LiCuO2 [P3m1], under +3.6% shear between [11-20] and [0001] | PET-OMat-S (machine-learned potential) | strain energy: 0.449 meV per atom | shear stress: 0.532 GPa
ordered W0.5Mo0.5O3 [P21/m], ε_[001] = -1.5%, uniaxial | MACE-MPA-0 (machine-learned potential) | strain energy: 1.552 meV per atom | axial stress under uniaxial loading (tensile positive): -2.232 GPa
HfTiN2O [Cm], under +2.25% shear between [100] and [010] | MACE-MPA-0 (machine-learned potential) | strain energy: 2.125 meV per atom | shear stress: 2.722 GPa
ordered Sn0.2Si0.3Ge0.5 [C2], [100] axis strained by -3%, remaining dimensions unchanged | PET-OMat-S (machine-learned potential) | strain energy: 8.154 meV per atom | axial stress under uniaxial loading (tensile positive): -3.585 GPa
In6Se7 [P21/m], +2.4% biaxial strain parallel to (001), zero out-of-plane strain | DFT (PBEsol) | strain energy: 8.566 meV per atom | average in-plane normal stress (+ tensile, − compressive): 2.160 GPa
ScCu2InO4 [C2/m], (001) biaxial strain, ε = -1% | PET-OMAD-S (machine-learned potential) | strain energy: 1.951 meV per atom | average in-plane normal stress (+ tensile, − compressive): -2.342 GPa
Mg4Zn3O7 [R3m], +1% biaxial strain parallel to (0001), zero out-of-plane strain | DFT (PBE) | strain energy: 2.540 meV per atom | average in-plane normal stress (+ tensile, − compressive): 3.902 GPa
Ba2PbSnO6 [P4/mmm], ε_[110] = -0.5%, uniaxial | r2SCAN meta-GGA | strain energy: 0.329 meV per atom | axial stress under uniaxial loading (tensile positive): -1.151 GPa
Hf3VO8 [C2/m], +1% uniaxial strain along [010] | CHGNet 0.3.0 (machine-learned potential) | strain energy: 0.930 meV per atom | axial stress under uniaxial loading (tensile positive): 2.474 GPa
ordered Sn0.5Si0.5O2 [P21], -1.5% biaxial strain parallel to (010), zero out-of-plane strain | DFT (PBEsol) | strain energy: 1.658 meV per atom | average in-plane normal stress (+ tensile, − compressive): -0.817 GPa
monoclinic sodium carbonate, (001) biaxial strain, ε = -0.75% | r2SCAN meta-GGA | strain energy: 0.512 meV per atom | average in-plane normal stress (+ tensile, − compressive): -0.986 GPa
SrCaTi2O6 [Cmcm], (010) biaxial strain, ε = -0.75% | DFT (PBEsol) | strain energy: 1.340 meV per atom | average in-plane normal stress (+ tensile, − compressive): -2.236 GPa